Calculated properties

* ZrPdPt2 (Cmcm), spin-orbit: if heavy: the bands' velocities (r2SCAN, with PBEsol's spin-orbit correction) plasma energy in r2SCAN, with any correction for spin-orbit coupling 2.52 eV
* Ta2Mo3 (I4/mmm), spin-orbit: if heavy: the bands' velocities (r2SCAN, with PBEsol's spin-orbit correction) plasma energy in r2SCAN, with any correction for spin-orbit coupling 6.84 eV
* LaInSb2 (P2_1/m), spin-orbit: if heavy: the bands' velocities (r2SCAN, with PBEsol's spin-orbit correction) plasma energy in r2SCAN, with any correction for spin-orbit coupling 3.67 eV
* AcMgCdAl2 (P42/mmc), spin-orbit: if heavy: the bands' velocities (r2SCAN, with PBEsol's spin-orbit correction) plasma energy in r2SCAN, with any correction for spin-orbit coupling 3.96 eV
* CsAu2In3 (R-3m), spin-orbit: if heavy: the bands' velocities (r2SCAN, with PBEsol's spin-orbit correction) plasma energy in r2SCAN, with any correction for spin-orbit coupling 3.65 eV
* B1 HfN: the bands' velocities (r2SCAN, with PBEsol's spin-orbit correction) plasma energy in r2SCAN, with any correction for spin-orbit coupling 9.17 eV
* ScTe2 (Immm), spin-orbit: if heavy: the bands' velocities (r2SCAN, with PBEsol's spin-orbit correction) plasma energy in r2SCAN, with any correction for spin-orbit coupling 3.71 eV
* Mg2HfAlB8 (P6/mmm), spin-orbit: if heavy: the bands' velocities (r2SCAN, with PBEsol's spin-orbit correction) plasma energy in r2SCAN, with any correction for spin-orbit coupling 4.94 eV
* LiThRh2 (P4/mmm), spin-orbit: if heavy: the bands' velocities (r2SCAN, with PBEsol's spin-orbit correction) plasma energy in r2SCAN, with any correction for spin-orbit coupling 4.93 eV
* Sc2HfB6 (P6/mmm), spin-orbit: if heavy: the bands' velocities (r2SCAN, with PBEsol's spin-orbit correction) plasma energy in r2SCAN, with any correction for spin-orbit coupling 5.01 eV
* TaSiTe (P4/nmm), spin-orbit: if heavy: the bands' velocities (r2SCAN, with PBEsol's spin-orbit correction) plasma energy in r2SCAN, with any correction for spin-orbit coupling 3.14 eV
* WMo2Tc3Al (P4/mmm), spin-orbit: if heavy: the bands' velocities (r2SCAN, with PBEsol's spin-orbit correction) plasma energy in r2SCAN, with any correction for spin-orbit coupling 3.87 eV